Computed values

With vdW-DF3-opt2, we obtain for ordered SrYCuSe0.5S0.5Te2 (Amm2) (remark: doubtful: it includes the strain energy of another functional's geometry) a mixing energy relative to SrYCuSeTe2 and SrYCuSTe2 in the Cmcm structure of 0.626 meV/atom.